We ran M05-2X on monoclinic Cr2CuAgSbS6 [C2, monoclinic] and found that its calculated band-gap energy is 2.35 eV.
When the monoclinic Sc2Ga3AlN6 (100) surface [C2/m, monoclinic] (13.6 Å thick film) is calculated with HISS+SOC, the calculated band-gap energy is 2.60 eV.
When the trigonal CsKNaP (10-10) surface [P-3m1, trigonal] (9.0 Å thick film) is calculated with DFT (PBEsol) (remark: doubtful: the gap is so narrow that the bands may be crossed or inverted), the calculated band-gap energy is 0.14 eV.
We ran hybrid DFT (HSE06) on the orthorhombic Ba2SrAg (010) surface [Pnma, orthorhombic] (16.6 Å thick film) and found that its calculated band-gap energy is 0.00 eV.
We ran HISS on monoclinic BiAs3Se6 [P21/m, monoclinic] and found that its calculated band-gap energy is 1.23 eV.
When the rhombohedral TaCoNiSi3 (11-20) surface [R3m, rhombohedral] (9.6 Å thick film) is calculated with DFT (PBEsol), the calculated band-gap energy is 0.00 eV.
When trigonal Cs2CeI6 [P-3m1, trigonal] is calculated with DFT (r2SCAN), the calculated band-gap energy is 0.88 eV.
When monoclinic YLuSc2InN5 [C2, monoclinic] is calculated with hybrid DFT (HSE06), the calculated band-gap energy is 1.86 eV.
When trigonal Ta2W [P-3m1, trigonal] is calculated with hybrid DFT (HSE06), the calculated band-gap energy is 0.00 eV.
We ran DFT (LDA) on orthorhombic PuOsB4 [Cmmm, orthorhombic] (remark: not the ground state) and found that its calculated band-gap energy is 0.00 eV.
When Ca2PdPtAu2Al4 [Amm2] is calculated with LDA+SOC, the calculated band-gap energy is 0.00 eV.
When the tetragonal PtAu8 (001) surface [I4/mmm, tetragonal] (8.1 Å thick film) is calculated with DFT (PBEsol), the calculated band-gap energy is 0.00 eV.
We ran DFT (r2SCAN) on a two-dimensional structure of rhombohedral Sr2SeBr2 [R-3m, rhombohedral] (1-layer slab) and found that its calculated band-gap energy is 3.97 eV.
We ran r2SCAN+SOC on the tetragonal Ir3RhAl4 (100) surface [I4/mmm, tetragonal] (4.2 Å thick film) and found that its calculated band-gap energy is 0.00 eV.
When the monoclinic Ba2MgB2S6 (100) surface [C2/m, monoclinic] (14.9 Å thick film) is calculated with HISS+SOC, the calculated band-gap energy is 3.03 eV.
When the rhombohedral Ti2RhN (11-20) surface [R-3m, rhombohedral] (4.4 Å thick film) is calculated with hybrid DFT (HSE06), the calculated band-gap energy is 0.00 eV.
We ran HSE12s on the orthorhombic YZr2Ga (110) surface [Cmcm, orthorhombic] (4.2 Å thick film) and found that its calculated band-gap energy is 0.00 eV.
When the (311) facet of cubic tricopper germanide (Cu3Ge) [Pm-3m, cubic] (4.4 Å thick film) is calculated with DFT (r2SCAN), the calculated band-gap energy is 0.00 eV.
We ran DFT (PBEsol) on the tetragonal HfPt8 (100) surface [I4/mmm, tetragonal] (8.4 Å thick film) and found that its calculated band-gap energy is 0.00 eV.
When a (110)-oriented film of Fe4IrAl5 (≈8 Å thick, Al → In substitution at the outermost Al sites) is calculated with BEEF-vdW, the calculated band-gap energy is 0.00 eV.
We ran DFT (LDA) on orthorhombic ZrVCo [Imma, orthorhombic] and found that its calculated band-gap energy is 0.00 eV.
We ran PBEsol+DMFT on the tetragonal V4AgS8 (001) surface [I-4m2, tetragonal] (9.6 Å thick film) and found that its calculated band-gap energy is 0.00 eV.
When tetragonal HfAuIn [I4/mmm, tetragonal] is calculated with r2SCAN+SOC, the calculated band-gap energy is 0.00 eV.
When orthorhombic AuGaTe2 [Ibam, orthorhombic] is calculated with HSE06+D3(BJ), the calculated band-gap energy is 0.43 eV.
We ran r2SCAN+rVV10 on orthorhombic BeZn2Te3 [Imm2, orthorhombic] and found that its calculated band-gap energy is 2.33 eV.
When the cubic BaMg3 (110) surface [Fm-3m, cubic] (11.0 Å thick film) is calculated with DFT (PBEsol), the calculated band-gap energy is 0.00 eV.
We ran hybrid DFT (HSE06) on the tetragonal MgTaN2 (101) surface [I41/amd, tetragonal] (3.8 Å thick film) and found that its calculated band-gap energy is 0.88 eV.
We ran SG4 on the tetragonal Zr4AuAg (110) surface [P4/mmm, tetragonal] (6.9 Å thick film) and found that its calculated band-gap energy is 0.00 eV.
When trigonal Sc2CuGa3 [P3m1, trigonal] is calculated with HISS, the calculated band-gap energy is 0.00 eV.
We ran hybrid DFT (HSE06) on the tetragonal TiIrCoAl (110) surface [P4mm, tetragonal] (10.6 Å thick film) and found that its calculated band-gap energy is 0.00 eV.
When the rhombohedral LaYO2 (10-10) surface [R-3m, rhombohedral] (11.0 Å thick film) is calculated with DFT (PBEsol), the calculated band-gap energy is 0.00 eV.
We ran hybrid DFT (HSE06) on a (110)-oriented film of Sr4ZnIn (≈8 Å thick, In → Ga substitution at the outermost In sites) and found that its calculated band-gap energy is 0.00 eV.